Computed values

* Pb₄SnS₅ [#139]: DFT (PBEsol) energy of formation -0.5 eV per atom